Simulation summary

DFT (r2SCAN) predicts that Pd8In2S (P4/mmm) has a resistivity rise at 300 K of 0.36 % per K, a resistivity at 77 K of 4.6 μΩ cm, a resistivity of 8nm wire along best of three axes at 300 K of 55 μΩ cm, a current weighted mean free path at 300 K of 12 nm, a Drude lifetime at 300 K of 20 fs and an electronic thermal conductivity by Wiedemann Franz at 300 K of 27 W/(m K).
DFT (r2SCAN) gives ZrNbB4 (P6/mmm, #191) a resistivity rise at 300 K of 0.49 % per K, a resistivity at 77 K of 0.41 μΩ cm, a resistivity of 8nm wire along best of three axes at 300 K of 16 μΩ cm, a current weighted mean free path at 300 K of 15 nm, a Drude lifetime at 300 K of 15 fs and an electronic thermal conductivity by Wiedemann Franz at 300 K of 110 W/(m K).
PBEsol+SOC gives C15 TaV2 (Fd-3m, #227) a resistivity rise at 300 K of 0.38 % per K, a resistivity at 77 K of 8.4 μΩ cm, a resistivity of 8nm wire along best of three axes at 300 K of 86 μΩ cm, a current weighted mean free path at 300 K of 1.8 nm, a Drude lifetime at 300 K of 6.3 fs and an electronic thermal conductivity by Wiedemann Franz at 300 K of 10 W/(m K).
PBEsol+SOC predicts that In5Bi3 (I4/mcm, #140) has a resistivity rise at 300 K of 0.34 % per K, a resistivity at 77 K of 39 μΩ cm, a resistivity of 8nm wire along best of three axes at 300 K of 160 μΩ cm, a current weighted mean free path at 300 K of 2.0 nm, a Drude lifetime at 300 K of 3.7 fs and an electronic thermal conductivity by Wiedemann Franz at 300 K of 4.5 W/(m K).
DFT (r2SCAN) predicts that CaZnGe (P-6m2, #187) has a resistivity rise at 300 K of 0.35 % per K, a resistivity at 77 K of 22 μΩ cm, a resistivity of 8nm wire along best of three axes at 300 K of 130 μΩ cm, a current weighted mean free path at 300 K of 6.6 nm, a Drude lifetime at 300 K of 8.5 fs and an electronic thermal conductivity by Wiedemann Franz at 300 K of 6.2 W/(m K).
DFT (r2SCAN) predicts that Nd2Zn5Sn (Cmcm, #63) has a resistivity rise at 300 K of 0.35 % per K, a resistivity at 77 K of 11 μΩ cm, a resistivity of 8nm wire along best of three axes at 300 K of 49 μΩ cm, a current weighted mean free path at 300 K of 5.4 nm, a Drude lifetime at 300 K of 9.6 fs and an electronic thermal conductivity by Wiedemann Franz at 300 K of 13 W/(m K).
PBEsol+SOC gives Hf5Ge3 (P63/mcm) a resistivity rise at 300 K of 0.35 % per K, a resistivity at 77 K of 7.0 μΩ cm, a resistivity of 8nm wire along best of three axes at 300 K of 33 μΩ cm, a current weighted mean free path at 300 K of 6.5 nm, a Drude lifetime at 300 K of 15 fs and an electronic thermal conductivity by Wiedemann Franz at 300 K of 19 W/(m K).
DFT (r2SCAN) predicts that La2IrIn8 (P4/mmm, #123) has a resistivity rise at 300 K of 0.34 % per K, a resistivity at 77 K of 4.6 μΩ cm, a resistivity of 8nm wire along best of three axes at 300 K of 32 μΩ cm, a current weighted mean free path at 300 K of 8.4 nm, a Drude lifetime at 300 K of 11 fs and an electronic thermal conductivity by Wiedemann Franz at 300 K of 33 W/(m K).
DFT (r2SCAN) predicts that LiPtGa2 (Fm-3m, #225) has a resistivity rise at 300 K of 0.35 % per K, a resistivity at 77 K of 2.1 μΩ cm, a resistivity of 8nm wire along best of three axes at 300 K of 24 μΩ cm, a current weighted mean free path at 300 K of 11 nm, a Drude lifetime at 300 K of 8.5 fs and an electronic thermal conductivity by Wiedemann Franz at 300 K of 68 W/(m K).
DFT (r2SCAN) predicts that Sc4AsP3 (Cmmm, #65) has a resistivity rise at 300 K of 0.42 % per K, a resistivity at 77 K of 1.2 μΩ cm, a resistivity of 8nm wire along best of three axes at 300 K of 64 μΩ cm, a current weighted mean free path at 300 K of 29 nm, a Drude lifetime at 300 K of 42 fs and an electronic thermal conductivity by Wiedemann Franz at 300 K of 40 W/(m K).
DFT (r2SCAN) gives β1-Cu3Al (Fm-3m, #225) a resistivity rise at 300 K of 0.36 % per K, a resistivity at 77 K of 0.81 μΩ cm, a resistivity of 8nm wire along best of three axes at 300 K of 12 μΩ cm, a current weighted mean free path at 300 K of 17 nm, a Drude lifetime at 300 K of 13 fs and an electronic thermal conductivity by Wiedemann Franz at 300 K of 170 W/(m K).
DFT (r2SCAN) gives Y6MgAl5 (Cmmm, #65) a resistivity rise at 300 K of 0.36 % per K, a resistivity at 77 K of 4.4 μΩ cm, a resistivity of 8nm wire along best of three axes at 300 K of 52 μΩ cm, a current weighted mean free path at 300 K of 10 nm, a Drude lifetime at 300 K of 20 fs and an electronic thermal conductivity by Wiedemann Franz at 300 K of 27 W/(m K).
DFT (r2SCAN) gives YNi2Si2 (I4/mmm, #139) a resistivity rise at 300 K of 0.38 % per K, a resistivity at 77 K of 2.2 μΩ cm, a resistivity of 8nm wire along best of three axes at 300 K of 19 μΩ cm, a current weighted mean free path at 300 K of 7.3 nm, a Drude lifetime at 300 K of 11 fs and an electronic thermal conductivity by Wiedemann Franz at 300 K of 44 W/(m K).
DFT (r2SCAN) predicts that Ti4MoIr3 (I4/mmm, #139) has a resistivity rise at 300 K of 0.37 % per K, a resistivity at 77 K of 5.3 μΩ cm, a resistivity of 8nm wire along best of three axes at 300 K of 42 μΩ cm, a current weighted mean free path at 300 K of 4.9 nm, a Drude lifetime at 300 K of 9.5 fs and an electronic thermal conductivity by Wiedemann Franz at 300 K of 22 W/(m K).
DFT (r2SCAN) predicts that Sc3ZrN4 (Cmmm, #65) has a resistivity rise at 300 K of 0.52 % per K, a resistivity at 77 K of 0.39 μΩ cm, a resistivity of 8nm wire along best of three axes at 300 K of 26 μΩ cm, a current weighted mean free path at 300 K of 16 nm, a Drude lifetime at 300 K of 17 fs and an electronic thermal conductivity by Wiedemann Franz at 300 K of 66 W/(m K).
PBEsol+SOC gives TiTaB2 (Amm2, #38) a resistivity rise at 300 K of 0.47 % per K, a resistivity at 77 K of 0.81 μΩ cm, a resistivity of 8nm wire along best of three axes at 300 K of 13 μΩ cm, a current weighted mean free path at 300 K of 9.9 nm, a Drude lifetime at 300 K of 18 fs and an electronic thermal conductivity by Wiedemann Franz at 300 K of 62 W/(m K).
PBEsol+SOC predicts that C40 TaSi2 has a resistivity rise at 300 K of 0.40 % per K, a resistivity at 77 K of 3.7 μΩ cm, a resistivity of 8nm wire along best of three axes at 300 K of 36 μΩ cm, a current weighted mean free path at 300 K of 7.7 nm, a Drude lifetime at 300 K of 12 fs and an electronic thermal conductivity by Wiedemann Franz at 300 K of 22 W/(m K).
DFT (r2SCAN) gives Nb2Te (P4/nmm, #129) a resistivity rise at 300 K of 0.35 % per K, a resistivity at 77 K of 32 μΩ cm, a resistivity of 8nm wire along best of three axes at 300 K of 160 μΩ cm, a current weighted mean free path at 300 K of 2.3 nm, a Drude lifetime at 300 K of 5.0 fs and an electronic thermal conductivity by Wiedemann Franz at 300 K of 4.1 W/(m K).
DFT (r2SCAN) predicts that Sc3Ru2Zn (P4/mmm, #123) has a resistivity rise at 300 K of 0.36 % per K, a resistivity at 77 K of 1.8 μΩ cm, a resistivity of 8nm wire along best of three axes at 300 K of 18 μΩ cm, a current weighted mean free path at 300 K of 9.4 nm, a Drude lifetime at 300 K of 13 fs and an electronic thermal conductivity by Wiedemann Franz at 300 K of 64 W/(m K).
DFT (r2SCAN) gives NiPdSi (P-62m) a resistivity rise at 300 K of 0.37 % per K, a resistivity at 77 K of 3.0 μΩ cm, a resistivity of 8nm wire along best of three axes at 300 K of 35 μΩ cm, a current weighted mean free path at 300 K of 12 nm, a Drude lifetime at 300 K of 19 fs and an electronic thermal conductivity by Wiedemann Franz at 300 K of 40 W/(m K).
PBEsol+SOC gives Ba5Al5Pb (P-6m2, #187) a resistivity rise at 300 K of 0.35 % per K, a resistivity at 77 K of 20 μΩ cm, a resistivity of 8nm wire along best of three axes at 300 K of 110 μΩ cm, a current weighted mean free path at 300 K of 5.2 nm, a Drude lifetime at 300 K of 10 fs and an electronic thermal conductivity by Wiedemann Franz at 300 K of 7.2 W/(m K).
DFT (r2SCAN) gives NbV2C (Cmcm, #63) a resistivity rise at 300 K of 0.43 % per K, a resistivity at 77 K of 1.1 μΩ cm, a resistivity of 8nm wire along best of three axes at 300 K of 31 μΩ cm, a current weighted mean free path at 300 K of 8.8 nm, a Drude lifetime at 300 K of 19 fs and an electronic thermal conductivity by Wiedemann Franz at 300 K of 45 W/(m K).
DFT (r2SCAN) gives BaRuP (P4/nmm, #129) a resistivity rise at 300 K of 0.37 % per K, a resistivity at 77 K of 7.7 μΩ cm, a resistivity of 8nm wire along best of three axes at 300 K of 66 μΩ cm, a current weighted mean free path at 300 K of 7.8 nm, a Drude lifetime at 300 K of 18 fs and an electronic thermal conductivity by Wiedemann Franz at 300 K of 16 W/(m K).
PBEsol+SOC gives Ta3W (Immm, #71) a resistivity rise at 300 K of 0.36 % per K, a resistivity at 77 K of 2.0 μΩ cm, a resistivity of 8nm wire along best of three axes at 300 K of 15 μΩ cm, a current weighted mean free path at 300 K of 6.3 nm, a Drude lifetime at 300 K of 8.9 fs and an electronic thermal conductivity by Wiedemann Franz at 300 K of 62 W/(m K).
DFT (r2SCAN) gives ScNi (Pm-3m, #221) a resistivity rise at 300 K of 0.36 % per K, a resistivity at 77 K of 1.4 μΩ cm, a resistivity of 8nm wire along best of three axes at 300 K of 13 μΩ cm, a current weighted mean free path at 300 K of 9.0 nm, a Drude lifetime at 300 K of 14 fs and an electronic thermal conductivity by Wiedemann Franz at 300 K of 88 W/(m K).
DFT (r2SCAN) predicts that TmNi4In (F-43m, #216) has a resistivity rise at 300 K of 0.36 % per K, a resistivity at 77 K of 3.6 μΩ cm, a resistivity of 8nm wire along best of three axes at 300 K of 36 μΩ cm, a current weighted mean free path at 300 K of 5.5 nm, a Drude lifetime at 300 K of 17 fs and an electronic thermal conductivity by Wiedemann Franz at 300 K of 31 W/(m K).
PBEsol+SOC gives Pd5TlAs (P4/mmm, #123) a resistivity rise at 300 K of 0.35 % per K, a resistivity at 77 K of 2.5 μΩ cm, a resistivity of 8nm wire along best of three axes at 300 K of 38 μΩ cm, a current weighted mean free path at 300 K of 28 nm, a Drude lifetime at 300 K of 37 fs and an electronic thermal conductivity by Wiedemann Franz at 300 K of 54 W/(m K).
DFT (r2SCAN) predicts that Y4TeS3 (P6_3/mmc, #194) has a resistivity rise at 300 K of 0.36 % per K, a resistivity at 77 K of 10 μΩ cm, a resistivity of 8nm wire along best of three axes at 300 K of 72 μΩ cm, a current weighted mean free path at 300 K of 5.7 nm, a Drude lifetime at 300 K of 12 fs and an electronic thermal conductivity by Wiedemann Franz at 300 K of 12 W/(m K).
DFT (r2SCAN) gives ZrP2 (Pnma, #62) a resistivity rise at 300 K of 0.40 % per K, a resistivity at 77 K of 3.9 μΩ cm, a resistivity of 8nm wire along best of three axes at 300 K of 65 μΩ cm, a current weighted mean free path at 300 K of 15 nm, a Drude lifetime at 300 K of 24 fs and an electronic thermal conductivity by Wiedemann Franz at 300 K of 18 W/(m K).
DFT (r2SCAN) gives WAl12 (Im-3, #204) a resistivity rise at 300 K of 0.40 % per K, a resistivity at 77 K of 2.3 μΩ cm, a resistivity of 8nm wire along best of three axes at 300 K of 52 μΩ cm, a current weighted mean free path at 300 K of 11 nm, a Drude lifetime at 300 K of 15 fs and an electronic thermal conductivity by Wiedemann Franz at 300 K of 31 W/(m K).
DFT (r2SCAN) gives ZrMoGe (Pnma, #62) a resistivity rise at 300 K of 0.37 % per K, a resistivity at 77 K of 5.2 μΩ cm, a resistivity of 8nm wire along best of three axes at 300 K of 56 μΩ cm, a current weighted mean free path at 300 K of 6.2 nm, a Drude lifetime at 300 K of 14 fs and an electronic thermal conductivity by Wiedemann Franz at 300 K of 18 W/(m K).
DFT (r2SCAN) predicts that ScPt5Si (P4/mmm) has a resistivity rise at 300 K of 0.36 % per K, a resistivity at 77 K of 1.7 μΩ cm, a resistivity of 8nm wire along best of three axes at 300 K of 23 μΩ cm, a current weighted mean free path at 300 K of 23 nm, a Drude lifetime at 300 K of 25 fs and an electronic thermal conductivity by Wiedemann Franz at 300 K of 76 W/(m K).